First-principles data

crystal; space group; case; method; remark; result; measured
B2PN; -; sheet, uniaxial strain of -0.8% parallel to the shortest primitive vector; DFT-PBEsol; doubtful: the differences between the cells may be largely numerical noise or rounding; electron effective mass m* 0.56 mₑ; -
RuFe; Pm-3m; -; RPBE; -; "DOS near E_F (about ±0.4 eV) 0.951 states/eV per atom; largest on-site spin moment 2.595 μB"; -
Fe; I4/mmm; (110) in-plane biaxial strain of -3.6%; DFT-PBE; -; total magnetic moment per atom 0.00 μ_B/atom; Fe (bct, I4/mmm): saturation moment per atom 2.2 μB (40 K, 0.8 nm film on MgO(001), Au capped, polarised neutron reflection)
Ru2GeSi; P21; -; DFT-PBEsol; -; V/N 13.5 A^3/atom; -
Sb2CoAlO6; Pmm2; -; rev-vdW-DF2; doubtful: the gap is so narrow that the bands may be inverted; harmonic average of the effective mass of holes over crystal directions 1.625 mₑ; -
ordered Sn0.25Si0.75O2; C2/m; (010) in-plane biaxial strain of -3%; DFT-r2SCAN; -; V/N 8.4 A^3/atom; -
alpha-cristobalite SiO2; P4_12_12; -; DFT-PBE; -; theoretical energy gap 6.11 eV; SiO2 (hexagonal, P3121): band gap 8.9 eV (direct)
WTa4N5; P-6m2; -; DFT-r2SCAN; -; V/N 10.7 A^3/atom; -
AlBN2; C2/m; -; DFT-PBEsol; -; theoretical energy gap 2.89 eV; -
Al2FeLaO6; P4/mmm; -; SevenNet-0 (machine-learned potential); not the ground state; V/N 10.5 A^3/atom; -
TaO2; -; sheet; DFT-PBE; -; WF 5.39 eV; -
MoW2TaSe8; Pmm2; -; PBE+D3(BJ); -; DOS near E_F (about ±0.4 eV) 0.257 states/eV per atom; -
TiZrPb2O6; Imm2; strained +2.25% in shear between [001] and [010]; DFT-PBE; -; electron effective mass m* 0.98 mₑ; -
Sn4Cu; Ccce; (010) in-plane biaxial strain of +3%; PET-MAD-S 1.6 (machine-learned potential); doubtful; "strain energy 31.36 meV/atom; direction-averaged in-plane stress σ_ip (positive for tension) 1.687 GPa"; -
GeSi13; R3m; (0001) in-plane biaxial strain of -2%; GFN1-xTB (tight binding); -; theoretical energy gap 0.23 eV; -
Al5Cu3Co; P2/m; at 6 GPa; DFT-PBE; -; "DOS near E_F (about ±0.2 eV) 0.418 states/eV per atom; degree of spin polarisation around E_F -3.46 %"; -
L10 NiMn; P4/mmm; -; DFT-r2SCAN; doubtful: it relaxed to a cell whose proportions differ from the given one's by over 8%; total magnetic moment per atom 0.00 μ_B/atom; -
LaBiRu2O6; R32; at 7.5 GPa; CHGNet 0.3.0 (machine-learned potential); -; V/N 12.1 A^3/atom; -
W5ZrN6; P-31m; -; DFT-PBE; -; formation enthalpy -0.37 eV atom⁻¹; -
SnTiO4; P-4m2; -; DFT-PBE; -; formation enthalpy -2.20 eV atom⁻¹; -
ordered Sn0.1Si0.9; R3m; -; GFN1-xTB (tight binding); doubtful: the gap is so narrow that the bands may be crossed or inverted; theoretical E_g (direct) 0.594 eV; -
In6P5As; P-4m2; -; DFT (LDA); -; harmonic average of the effective mass of holes over crystal directions 0.085 mₑ; -
C49 TiSi2; Cmcm; -; DFT (LDA); -; DOS near E_F (about ±0.2 eV) 0.260 states/eV per atom; -
YBiAl2O6; I-42m; -; DFT-PBE; -; theoretical energy gap 2.67 eV; -